Simulation summary

thermal ALD of CoSi2 on Si-terminated CoSi2(111) from CoH(PF3)4, then SiH3CH3, doses: 10 Pa for 2 s then 100 Pa for 10 s, with 5 s purges
functional: a mean-field microkinetic model on rev-vdW-DF2 (worse than guessing on published processes)
remark: this model missed its lab check; growth from the precursor alone may be false; saturation is unsure, as dense layers rebuild the surface; no growth of CoSi2, with solid C favoured; that may be false, as this functional puts deposition too far uphill
net areal density of Co atoms added per cycle at 400 °C: 0.00 atoms/nm²
net areal density of Si atoms added per cycle at 400 °C: 0.00 atoms/nm²